| Crystal | Space group | Case | Method | Remark | Result |
|---|---|---|---|---|---|
| V$_3$C (100) surface | Pmmn | 10.4 Å thick film | DFT (LDA) | - | density of states within about 0.2 eV of the Fermi level 1.165 states/eV per atom |
| CaBa$_5$ (010) surface | Amm2 | 4.3 Å thick film | DFT-HSE06 | doubtful: the cells may differ in a second way, such as a distortion that only some of them made, so their differences needn't come from the stated change | density of states within about 0.2 eV of the Fermi level 1.925 states/eV per atom |
| Zn$_4$Cd$_2$S$_3$Se$_3$ | Pm | point defect Sb$_\text{Se}$ (site 2 of 3), site fraction 1/6 | DFT-r2SCAN | - | lattice constant a 7.056 Å; lattice constant b 3.939 Å; lattice constant c 10.08 Å; mean distance from the doped site to its 4 nearest neighbours 2.643 Å; change in volume per atom 1.644 % |
| PtAlIn3Ga | I212121 | - | DFT-PBEsol | - | longitudinal speed of sound in a polycrystal 3.589 km/s; transverse speed of sound in a polycrystal 1.700 km/s; elastic Debye temperature 204.9 K |